Computed values

LAK on r2SCAN geometries gives O-site-doped In$_{2}$O$_{3}$ (Ia-3) with [I]/([I] + [O]) = 1.04% (4.8×10²⁰ cm⁻³) (periodic array of neutral dopants, at the undoped r2SCAN lattice, no spin-orbit coupling) (remark: not checked against measurements) a calculated mean energy of the second-lowest impurity band in the gap (above the valence band edge) of 0.48 eV, a calculated bottom of the second-lowest impurity band in the gap (above the valence band edge) of 0.47 eV, a calculated top of the second-lowest impurity band in the gap (above the valence band edge) of 0.49 eV, a filling of the second-lowest impurity band in the gap of 100 %, a share on I of the second-lowest impurity band in the gap of 22 % and a share on I's neighbors of the second-lowest impurity band in the gap of 4 %.